Task: estimate the PBEsol on rescaled r2SCAN geometries result for one additional N atom incorporated in an amorphous W4N matrix (in one cell, highest saddle point of the easiest endless diffusion path, with W neighbours at 1.91, 1.96, 2.03 and 2.17 Å, ZPE neglected) (remark: not checked against measurements; the glass itself settled at a saddle, which makes this unsure; exchange with the host's own atoms wasn't searched, and may be easier; for H in metallic glasses such barriers are mostly above the measured ones; a learned potential made the glass).
Answer: activation energy of permeation (per atom, from N2 gas) 0.95 eV

Task: estimate the RPBE on rescaled r2SCAN geometries result for one additional H atom incorporated in an amorphous Cu60Zr40 matrix (no ZPVE, mean of per-cell values) (remark: the same calculation in r2SCAN missed its lab check on diffusion barriers; for H in metallic glasses such barriers are mostly above the measured ones; a learned potential made the glass).
Answer: activation energy of permeation (per atom, from H2 gas) 0.05 eV and activation energy of diffusion 0.72 eV

Task: estimate the r2SCAN meta-GGA result for one additional H atom incorporated in an amorphous Ta50C25N25 matrix (in one cell, at the highest saddle of the easiest endless path, with nearby atoms Ta 1.80, Ta 1.84, C 1.85, Ta 2.19, Ta 2.25 Å away, without zero-point energy) (remark: not checked against measurements; a cell of the glass isn't fully settled; the settled glass's own saddles weren't calculated, which makes the barrier unsure; for H in metallic glasses such barriers are mostly above the measured ones; a learned potential made the glass).
Answer: activation energy of permeation (per atom, from H2 gas) 0.93 eV and activation energy of diffusion 1.51 eV

Task: estimate the r2SCAN meta-GGA result for one additional Cl atom incorporated in an amorphous TaC matrix (in one cell, at the highest saddle of the easiest endless path, with nearby atoms Ta 2.36, Ta 2.39, Ta 2.44, C 2.50, C 2.50, Ta 2.86, Ta 2.97 Å away, without zero-point energy) (remark: not checked against measurements; an unconverged hop may be higher; for H in metallic glasses such barriers are mostly above the measured ones; a learned potential made the glass).
Answer: activation energy of permeation (per atom, from Cl2 gas) 4.21 eV

Task: estimate the r2SCAN meta-GGA result for an extra He atom in amorphous Ti35Si22N43 (mean over cells, without zero-point energy) (remark: not checked against measurements; for H in metallic glasses such barriers are mostly above the measured ones; a learned potential made the glass).
Answer: activation energy of permeation (per atom, from He gas) 2.77 eV

Task: estimate the RPBE on rescaled r2SCAN geometries result for one additional F atom incorporated in an amorphous Ru80P20 matrix (one supercell, rate-limiting saddle of the lowest-barrier percolating path, Ru at 2.00 and 2.12 Å and P at 2.16 Å nearby, without ZPE) (remark: not checked against measurements; for H in metallic glasses such barriers are mostly above the measured ones; a learned potential made the glass).
Answer: activation energy of permeation (per atom, from F2 gas) 1.43 eV

Task: estimate the RPBE on rescaled r2SCAN geometries result for one additional N atom incorporated in an amorphous TiN matrix (one model cell, saddle point controlling the easiest unbounded migration path, neighbouring N (1.40 Å) and Ti (2.01, 2.04, 2.54 Å), no ZPE) (remark: not checked against measurements; exchange with the host's own atoms wasn't searched, and may be easier; for H in metallic glasses such barriers are mostly above the measured ones; a learned potential made the glass).
Answer: activation energy of permeation (per atom, from N2 gas) 1.93 eV and activation energy of diffusion 3.45 eV

Task: estimate the RPBE on rescaled r2SCAN geometries result for one additional Cl atom incorporated in an amorphous Ta50C25N25 matrix (in one cell, at the highest saddle of the easiest endless path, with nearby atoms Ta 2.29, Ta 2.32, C 2.40, Ta 2.41, C 2.54, C 2.59, N 2.59, C 2.62 Å away, without zero-point energy) (remark: not checked against measurements; for H in metallic glasses such barriers are mostly above the measured ones; a learned potential made the glass).
Answer: activation energy of permeation (per atom, from Cl2 gas) 4.57 eV

Q: What does r2SCAN meta-GGA give for one additional Cl atom incorporated in an amorphous TiN matrix (in one cell, at the highest saddle of the easiest endless path, with nearby atoms Ti 2.23, Ti 2.39, Ti 2.46, Ti 2.54, N 2.55, Ti 2.66, Ti 2.76 Å away, without zero-point energy) (remark: not checked against measurements; one hop may have a higher saddle; the chain of hops may not join up in DFT; for H in metallic glasses such barriers are mostly above the measured ones; a learned potential made the glass)?
A: The activation energy of permeation (per atom, from Cl2 gas) is 2.46 eV.

Q: What does RPBE on rescaled r2SCAN geometries give for an extra C atom in amorphous WN (in one cell, at the highest saddle of the easiest endless path, with nearby atoms W 1.92, N 1.94, W 1.98, W 2.14 Å away, without zero-point energy) (remark: not checked against measurements; a cell of the glass isn't fully settled; the settled glass's own saddles weren't calculated, which makes the barrier unsure; for H in metallic glasses such barriers are mostly above the measured ones; a learned potential made the glass)?
A: The activation energy of permeation (per atom, from diamond) is 2.92 eV.

Task: estimate the PBEsol on rescaled r2SCAN geometries result for one additional Ar atom incorporated in an amorphous WSi2 matrix (no ZPVE, mean of per-cell values) (remark: not checked against measurements; a cell of the glass isn't fully settled; the settled glass's own saddles weren't calculated, which makes the barrier unsure; the chain of hops may not join up in DFT; for H in metallic glasses such barriers are mostly above the measured ones; a learned potential made the glass).
Answer: activation energy of permeation (per atom, from Ar gas) 8.78 eV

Q: What does RPBE on rescaled r2SCAN geometries give for one additional S atom incorporated in an amorphous Ti35Si22N43 matrix (one supercell, at the highest saddle point of the lowest-barrier percolating path, neighbors N 1.95, Ti 2.35, Ti 2.46, Ti 2.48, Ti 2.50, Ti 2.93 Å, no zero-point energy) (remark: not checked against measurements; the glass itself settled at a saddle, which makes this unsure; for H in metallic glasses such barriers are mostly above the measured ones; a learned potential made the glass)?
A: The activation energy of permeation (per atom, from triplet S2 gas) is 1.18 eV.

Q: What does PBEsol on rescaled r2SCAN geometries give for one additional F atom incorporated in an amorphous Ti42C17N41 matrix (in one cell, highest saddle point of the easiest endless diffusion path, with Ti neighbours at 2.05, 2.13, 2.28 and 2.36 Å, ZPE neglected) (remark: not checked against measurements; for H in metallic glasses such barriers are mostly above the measured ones; a learned potential made the glass)?
A: The activation energy of permeation (per atom, from F2 gas) is -2.00 eV.

Task: estimate the r2SCAN meta-GGA result for one additional C atom incorporated in an amorphous Ta75Si25 matrix (in one cell, at the highest saddle of the easiest endless path, with nearby atoms Si 2.02, Ta 2.05, Ta 2.06, Ta 2.13, Ta 2.45 Å away, without zero-point energy) (remark: not checked against measurements; for H in metallic glasses such barriers are mostly above the measured ones; a learned potential made the glass).
Answer: activation energy of permeation (per atom, from diamond) 0.69 eV and activation energy of diffusion 2.55 eV

Q: What does PBEsol on rescaled r2SCAN geometries give for an extra Br atom in amorphous Ta36Si14N50 (in one cell, at the highest saddle of the easiest endless path, with nearby atoms Si 2.30, Ta 2.48, N 2.53, Ta 2.60, N 2.63, Ta 2.70, Ta 3.01 Å away, without zero-point energy) (remark: not checked against measurements; for H in metallic glasses such barriers are mostly above the measured ones; a learned potential made the glass)?
A: The activation energy of permeation (per atom, from Br2 gas) is 3.70 eV.

Q: What does PBEsol on rescaled r2SCAN geometries give for one additional Cl atom incorporated in an amorphous Al60Ti40 matrix (one supercell, rate-limiting saddle of the lowest-barrier percolating path, Al at 2.24 Å and Ti at 2.35 and 2.42 Å nearby, without ZPE) (remark: not checked against measurements; for H in metallic glasses such barriers are mostly above the measured ones; a learned potential made the glass)?
A: The activation energy of permeation (per atom, from Cl2 gas) is 1.29 eV.

Q: What does RPBE on rescaled r2SCAN geometries give for an extra O atom in amorphous W64B20N16 (in one cell, at the highest saddle of the easiest endless path, with nearby atoms W 1.97, W 2.03, W 2.18 Å away, without zero-point energy) (remark: not checked against measurements; an unconverged hop may be higher; for H in metallic glasses such barriers are mostly above the measured ones; a learned potential made the glass)?
A: The activation energy of permeation (per atom, from triplet O2 gas) is -0.14 eV.

Task: estimate the r2SCAN meta-GGA result for one additional C atom incorporated in an amorphous Al60Ti40 matrix (no ZPVE, mean of per-cell values) (remark: not checked against measurements; for H in metallic glasses such barriers are mostly above the measured ones; a learned potential made the glass).
Answer: activation energy of permeation (per atom, from diamond) 0.84 eV and activation energy of diffusion 2.02 eV

Q: What does PBEsol on rescaled r2SCAN geometries give for one additional F atom incorporated in an amorphous Ta4N matrix (one structural model, bottleneck (highest saddle) of the easiest percolating pathway, distances to Ta: 1.99, 2.02, 2.07 Å, zero-point energy neglected) (remark: not checked against measurements; for H in metallic glasses such barriers are mostly above the measured ones; a learned potential made the glass)?
A: The activation energy of permeation (per atom, from F2 gas) is -0.88 eV.

Task: estimate the r2SCAN meta-GGA result for an extra N atom in amorphous Ta4N (mean over cells, without zero-point energy) (remark: not checked against measurements; exchange with the host's own atoms wasn't searched, and may be easier; for H in metallic glasses such barriers are mostly above the measured ones; a learned potential made the glass).
Answer: activation energy of permeation (per atom, from N2 gas) -0.67 eV and activation energy of diffusion 2.17 eV